Computed values

At the DFT-HSE06 level, LuAuTe2 (R-3m) (on the lattice of ScAuTe2) shows a theoretical Eg (direct) of 1.838 eV.
At the DFT (LDA) level, Ag5Al (P4/mmm) (+0.75% uniaxial strain along [100]) shows a mean atomic volume of 15.9 Å3/atom.
At the rMS-RPBEl level, ZrTiTa4Mo6 (C2/m) shows a theoretical band gap of 0.00 eV.
According to DFT-HSE06, MgCdZn2S4 (magnesium cadmium zinc sulfide) (#111) ((001)-plane biaxial strain: +2%) has a theoretical Eg (direct) of 3.018 eV, an elastic strain energy of 3.723 meV per atom and a mean in-plane normal stress in the tension-positive convention of 1.334 GPa.
At the DFT-HSE06 level, Ga3In3Sb2AsP3 (#8) shows a mean atomic volume of 26.1 Å3/atom.
At the DFT-PBEsol level, GaAl3Rb4Si2Ge2 (#44) shows a bulk modulus B0 of 32 GPa.
At the DFT-r2SCAN level, Nb4Rh4Sn3Sb (niobium rhodium tin antimonide) (#215) ((111)-plane biaxial strain: -0.5%) shows a theoretical band gap of 0.00 eV.
At the DFT-PBEsol level, NaPbIrH6 (P3m1) shows a mean atomic volume of 11.2 Å3/atom.
According to RPA@r²SCAN, BaLaCuS4 (barium lanthanum copper sulfide) (#107) has a formation energy of -1.64 eV atom⁻¹.
According to DFT-PBEsol, CeIrSi3 (cerium iridium silicide) (#107) has a lowest Γ-point phonon frequency excluding acoustic modes (imaginary reported as negative) of 106.0 1/cm.
At the DFT-PBEsol level, ZrHfGe2O8 (#82) shows a shear modulus (VRH average) of 93.65 GPa, a Young's modulus (Voigt–Reuss–Hill average) of 247.0 GPa, an elastic stiffness constant C11 of 415.2 GPa, an elastic stiffness constant C12 of 175.7 GPa and an elastic stiffness constant C13 of 138.6 GPa.
According to DFT-PBEsol, YCd2 (P6/mmm) (remark: without LO-TO splitting) has a highest Γ-point phonon frequency of 159 1/cm.